First-principles data

Task: estimate the PBEsol result for monoclinic Pd2CuSn2 (space group C2/m, no. 12).
Answer: average volume per atom 18.1 A^3/atom

Task: estimate the SG4 result for MgHg5Se4Te2 (space group P3m1).
Answer: average volume per atom 30.4 A^3/atom